Within GGA-PBE, Rb2SeCl6 [Fm-3m] is found to have a formation energy of -1.18 eV per atom.
LaBiCo2O6 [P4mm] was studied in r²SCAN+U, where its formation energy equals -1.83 eV per atom.
ScTi4C4N [I4/m] was studied in r²SCAN, where its formation energy equals -1.14 eV per atom.
MnAl2O4 spinel [Fd-3m] was studied in r²SCAN+U, where its formation energy equals -3.02 eV per atom. When it is measured, the formation enthalpy is -2100 kJ/mol (298 K).
Within GGA-PBEsol, NaLaO2 (sodium lanthanum oxide) [I41/amd] is found to have a formation energy of -2.70 eV per atom.
Within r²SCAN, CuF4 [Fdd2] is found to have a formation energy of -1.17 eV per atom.
Within r²SCAN, TaGe2 (tantalum digermanide) [I4/mmm] is found to have a formation energy of -0.15 eV per atom.
Within r²SCAN+U, NiIrO4 [I41md] is found to have a formation energy of -0.99 eV per atom.
V2B2As [R-3m] was studied in GGA-PBE, where its formation energy equals -0.56 eV per atom.
LiAlSiO4 [Imma] was studied in r²SCAN, where its formation energy equals -2.94 eV per atom. As measured, LiAlSiO4 (β-eucryptite) has a formation enthalpy of -2115 kJ/mol, or -3.1318 eV/atom (298 K).
NaLaTc2O6 [R-3] was studied in r²SCAN+rVV10, where its formation energy equals -2.35 eV per atom.
Pa2Ru3Si [R-3m] was studied in GGA-PBEsol, where its formation energy equals -0.69 eV per atom.
Within r²SCAN+rVV10, Cs2BaSrBi2 [Pmn21] is found to have a formation energy of -0.91 eV per atom.
Within r²SCAN, Sc2ZrH6 [I4/mmm] is found to have a formation energy of -0.72 eV per atom.
Mg2Pd4AlSb [P4/mmm] was studied in r²SCAN, where its formation energy equals -0.71 eV per atom.
Rb6NaSbTe [Imm2] was studied in r²SCAN, where its formation energy equals -0.56 eV per atom.
Within r²SCAN+rVV10, K3Mo10O30 [C2/m] is found to have a formation energy of -2.19 eV per atom.
Cs2(N3)Br [I4/mmm] was studied in r²SCAN+rVV10, where its formation energy equals -0.85 eV per atom.
YSnF7 [P21] was studied in r²SCAN+rVV10, where its formation energy equals -3.54 eV per atom.
Within r²SCAN+U+rVV10, NaMnVBr6 [C2] is found to have a formation energy of -1.27 eV per atom.
Within r²SCAN, K2Hg5 [P4/mbm] is found to have a formation energy of -0.18 eV per atom.
Ti4VSiSb2 [I4/mcm] was studied in r²SCAN, where its formation energy equals -0.65 eV per atom.
Within r²SCAN+U, Mn2ScMoO6 [R3] is found to have a formation energy of -2.46 eV per atom.
Within r²SCAN, Ba2Fe5O8(BO3) [P3] is found to have a formation energy of -2.18 eV per atom.
CaCuPt2O6 [Cmmm] was studied in r²SCAN, where its formation energy equals -1.26 eV per atom.
TaNbBe4 [Immm] was studied in r²SCAN, where its formation energy equals -0.22 eV per atom.
Within HSE, MnCr2S4 [P63mc] is found to have a formation energy of -1.09 eV per atom.
Ni3MoTe4 [P-43m] was studied in r²SCAN, where its formation energy equals -0.18 eV per atom.
Within r²SCAN, LaMnOsO6 [P312] is found to have a formation energy of -2.23 eV per atom.
KSrSb [P4/nmm] was studied in r²SCAN, where its formation energy equals -0.94 eV per atom.
NaAlSe2 [I4/mcm] was studied in HSE, where its formation energy equals -1.16 eV per atom.
Sc3Tl [Pm-3m] was studied in r²SCAN, where its formation energy equals -0.28 eV per atom.